Simulation summary

cobalt (Co) in Fm-3m, atomic hydrogen adsorbed on the (111) surface, H in a mid-terrace fcc site on unreconstructed vicinal (332), coordinated to 3 terrace Co, close-packed B-type steps (triangular microfacet), terrace width 11.3 Å, one H per 7.3 Å of step; PBEsol (remark: converged only to about 0.04 eV); work function minus that of the bare surface: -0.01 eV
clean mixed-dimer GaP(001)-2×4, reaction Zn(C2H5)2(g) → ZnC2H5* + C2H5* (dissociative adsorption; ZnC2H5 goes to the P atom and C2H5 to the Ga atom) at the two atoms of one dimer (bare Ga and bare P), computational cell spanning 2.36 nm^2; r²SCAN+rVV10 (remark: this method missed its lab check on barriers; no saddle was found; the barrier from the intact adsorbed state is unknown); activation energy measured from the first image of the path: 0.00 eV
a-InGaZnO (In:Ga:Zn = 4:1:1), Zn atom (neighbours O at 1.95, 1.96, 1.97 and 2.00 Å; nearest metal In at 3.02 Å; 2.5 Å from the defect) at interstitial H (charge +1; as a hydroxyl; nearest metals Zn at 2.5 Å, In at 2.6 Å, In at 2.6 Å, In at 3.3 Å and Zn at 3.4 Å); LAK ΔSCF on r²SCAN geometries (remark: not checked against measurements; a learned potential made the glass; without the cell's charged background, about 0.2 eV higher per unit of positive charge); Zn 2p core-level shift (CLS) from the mean Zn binding energy in the pristine film: -0.28 eV
a-InGaZnO (In:Ga:Zn = 2:3:1), O atom (bonded to 3 In and 1 Ga; 2.33 Å from the defect) at an O vacancy (charge +2; the missing O was bonded to 4 In; nearest metals In at 2.2 Å, In at 2.4 Å, In at 2.6 Å, Ga at 2.7 Å and In at 2.8 Å); r2SCAN (remark: not checked against measurements; a learned potential made the glass; without the cell's charged background, about 0.2 eV higher per unit of positive charge; with the core hole its sign may differ); O 1s BE shift (initial state only) vs. mean O BE of the defect-free film: 0.26 eV; initial-state O 1s core-level shift (CLS) from the same atom's binding energy in the pristine structure: 0.37 eV
V adatom on Ir(111); r²SCAN+rVV10 (remark: this method missed its lab check on metal adatoms); adatom adsorption energy E_ads (gas-phase atom as zero, negative if bound): -5.192 eV
the reaction Al(hfac)I2* → Al(hfac)I* + I* on Al/Cu-terminated θ-CuAl2(101), hfac: hexafluoroacetylacetonate; harmonic transition-state theory on rev-vdW-DF2 (remark: this method missed its lab check on barriers); log10 k_f(200 °C) in s⁻¹: 10.9; log10 k_f(300 °C) in s⁻¹: 11.1; log10 k_f(400 °C) in s⁻¹: 11.3; log10 of the reverse rate constant in s⁻¹ at 300 °C, per site at unit coverages: 5.2; log10 of the reaction probability per incident gas molecule at 300 °C: 0.0
vacuum-separated ZrO2 (010) slab containing 6 cation planes and constructed from the non-centrosymmetric orthorhombic structure (space group Pca2_1), polar along c, each face carrying 2 NH3 per 27 Å² surface cell; r²SCAN+rVV10 (remark: not checked against measurements; sensitive to the arrangement of H; the k-mesh can miss a band edge); electron affinity measured from the bulk E_C to the mean of the two surface vacuum levels: 0.16 eV
C in Fd-3m, Cl on C's site, net spin 3 μB at charge 0 and 2 μB at charge -1; DD-r²SCAN (remark: the spin is unsure); generalized coordinate change ΔQ, charge states 0/-1: 1.07 amu^½ Å; peak atomic displacement for the 0/-1 charge-state pair: 0.13 Å
bare tetragonal W2N(001), of the β-Mo2N type, ordered monolayer of the phosphonic acid C4H11O3P (R-PO(OH)2 → RPO3H* + ½ H2, R = butyl), packing density 3.64 molecules/nm², 2 per supercell; BEEF-vdW on rev-vdW-DF2 geometries (remark: this kind of calculation missed its lab check; such changes were mostly too negative); work function change upon coating: -1.91 eV
ordered Hf0.5Zr0.5O2 in Pc, substitutional sulfur on the oxygen site (S(O)), polar orthorhombic phase, Hf and Zr in alternate (001) planes, charge +3, spin 1/2, on the O site with 2 Hf and 1 Zr at a mean 2.11 Å, about C1 symmetry, nucleus: O with 2 Hf at 2.11 to 2.43 Å and 2 Zr at 2.24 to 2.27 Å, 2.54 Å from the atom with the most spin; HSE06 (remark: this charge is never the stable one); isotropic ¹⁷O hyperfine constant A_iso: -8.16 MHz; ¹⁷O anisotropic hfi parameter (A∥ − a)/2: -4.10 MHz; ¹⁷O nuclear quadrupole coupling e²Qq/h: -1.14 MHz; quadrupole asymmetry parameter: 0.62; net unpaired spin inside the atomic Voronoi polyhedron: 0.023 electrons; s contribution to the site's PAW-sphere spin magnetisation: 0.001 electrons
cubic zinc telluride, substitutional germanium on the zinc site (Ge(Zn)), lowest-energy configuration for each charge state; DD-r²SCAN (remark: not checked against measurements); triply degenerate eigenvalue of the elastic dipole tensor (q = +1, E_F = E_v, > 0 for dilatation of the crystal): 4.6 eV
H/NbSi2(10-12) (adatom, Si-terminated surface, preadsorbed SiCl at 3.9 nm⁻²), periodic surface cell of 1.53 square nanometres; rev-vdW-DF2; net adsorbate charge (Bader partitioning of the electron density): -0.55 e; adsorption-induced work function change: -0.01 eV; top harmonic vibrational frequency of the adsorbed species: 1345 cm⁻¹
elementary step CH3OH* → CH3O* + H* on CH2CHCHCH2-covered Mo(110) with 1.8 preadsorbed CH2CHCHCH2 per nm², periodic surface cell of 1.12 square nanometres; RPBE//rev-vdW-DF2 (remark: the layer has a lower arrangement that the search missed; any barrier to entering the layer is left out); E_TS relative to the gas-phase reactant: 0.22 eV
amorphous gallium-zinc oxide (1:2 Ga:Zn), O atom (bonded to 1 Ga and 3 Zn at 1.84 to 2.05 Å), pristine structure from quench run 4; LAK on r²SCAN geometries (remark: such values missed their lab check; a learned potential made the glass); ¹⁷O quadrupolar coupling constant C_Q: -2.00 MHz
amorphous Nb2O5, reaction Nb-O + H2 → Nb-H + H-O of one molecule with one Nb-O bond, at one 1.89 Å bond picked as typical, with the attacked Nb bonded to 7 O, and the leaving O to 2 Nb at an angle of 139° to the bond; r²SCAN+rVV10 (remark: not checked against measurements; a learned potential made the glass; the search is unsure in glasses with a metal); pre-reactive complex energy relative to the separated reactants (free molecule and empty glass): 0.03 eV
amorphous GeSe, reaction Ge-Se + HCl → Ge-Cl + H-Se of one molecule with one Ge-Se bond, mean over 3 typical bonds; r²SCAN on r²SCAN+rVV10 geometries (remark: the same calculation in r2SCAN+rVV10 missed its lab check on reaction energies; a learned potential made the glass; many such bonds gave no path; at some sites the attacked bond doesn't fully break); energy of reaction from the separated gas molecule and glass, negative when energetically favored: 1.12 eV